ZrNbAlC (P-6m2); hybrid DFT (HSE06); density of states within about 0.4 eV of the Fermi level: 0.285 states/eV per atom
Zr3Co3Zn2Hg (Amm2); DFT (r2SCAN); density of states within about 0.4 eV of the Fermi level: 0.748 states/eV per atom; spin polarisation near the Fermi level: -12.62 %; largest spin moment on one atom: 0.878 μB
In2S (R-3m), neutral vacancy on the In sublattice (3-fold site), simulation box of 24 atoms; hybrid DFT (HSE06); density of states within about 0.4 eV of the Fermi level: 0.275 states/eV per atom
Ta4FeZn (P4/mcc), neutral Fe on the Zn site, simulation box of 24 atoms; DFT (r2SCAN); density of states within about 0.4 eV of the Fermi level: 1.001 states/eV per atom
La6CoTe2 (P31m); DFT (PBEsol); density of states within about 0.4 eV of the Fermi level: 1.020 states/eV per atom
ScTiRu6B (F-43m); HSE12s; density of states within about 0.4 eV of the Fermi level: 0.805 states/eV per atom
Zr4InN3 (P6_3/mmc), substitutional O impurity at the N site (site 2 of 2), substitution level 1/18; DFT-LDA; density of states within about 0.4 eV of the Fermi level: 0.317 states/eV per atom
W2MoVSe8 (Pmm2), neutral vacancy on the Se sublattice (site 4 of 4), simulation box of 24 atoms; DFT (r2SCAN) (remark: doubtful: the cells may be in different spin or electronic states, so their differences needn't come from the stated change); density of states within about 0.4 eV of the Fermi level: 0.221 states/eV per atom
Sn3SbBi3 (P-1), substitutional Al impurity at the Sn site (site 2 of 3), 8.33% Al doping; TM; density of states within about 0.4 eV of the Fermi level: 0.532 states/eV per atom
HfZrTi2Si8 (Pm); DFT (PBEsol); density of states within about 0.4 eV of the Fermi level: 0.276 states/eV per atom
Ag5Cu3 (P4mm); hybrid DFT (HSE06); density of states within about 0.4 eV of the Fermi level: 0.240 states/eV per atom
Y4BiTe3 (I4/mmm); r2SCAN+SOC; density of states within about 0.4 eV of the Fermi level: 0.514 states/eV per atom
YZrBi (I4/mmm), substitutional Pb impurity at the Bi site, substitution level 1/10; r2SCAN+rVV10; density of states within about 0.4 eV of the Fermi level: 0.924 states/eV per atom
NbTi5C6 (P-3m1), neutral vacancy on the C sublattice (site 2 of 3), simulation box of 48 atoms; DFT (PBEsol); density of states within about 0.4 eV of the Fermi level: 0.246 states/eV per atom
GaB2As2Sb (Cm), neutral As vacancy, 30-atom cell; hybrid DFT (HSE06) (remark: doubtful: a label or description may not fit the structure that was computed); density of states within about 0.4 eV of the Fermi level: 0.132 states/eV per atom
MgLa2Al7 (P-4m2), substitutional Pb impurity at the Al site (site 2 of 5), substitution level 1/28; MS1; density of states within about 0.4 eV of the Fermi level: 0.446 states/eV per atom
CrNbCN (R3m), neutral Cr on the Nb site, simulation box of 28 atoms; hybrid DFT (HSE06); density of states within about 0.4 eV of the Fermi level: 0.130 states/eV per atom; spin polarisation near the Fermi level: -85.51 %; net spin moment of the cell: 19.01 μB; largest spin moment on one atom: 2.553 μB
Zr2NiAl8 (P4/mmm), neutral interstitial Zr, simulation box of 44 atoms; DFT (PBEsol); density of states within about 0.4 eV of the Fermi level: 0.389 states/eV per atom
Hf2Ti6C5 (Cm); vdW-DF3-opt2; density of states within about 0.4 eV of the Fermi level: 0.503 states/eV per atom
A15 Nb3Ge, substitutional Pt impurity at the Ge site, substitution level 1/8; MGGAC; density of states within about 0.4 eV of the Fermi level: 0.957 states/eV per atom
Cu3Sn (P63/mmc), Re substituting for Sn, 1 in 6; TM; density of states within about 0.4 eV of the Fermi level: 0.396 states/eV per atom
TaNbRu4Co2 (P4/mmm), neutral vacancy on the Ta sublattice, simulation box of 32 atoms; hybrid DFT (HSE06); density of states within about 0.4 eV of the Fermi level: 0.834 states/eV per atom
Si2Te3, free-standing 2D crystal; hybrid DFT (HSE06); density of states within about 0.4 eV of the Fermi level: 0.309 states/eV per atom
Ti3Cu (Pm-3n); r2SCAN+D3(BJ); density of states within about 0.4 eV of the Fermi level: 1.099 states/eV per atom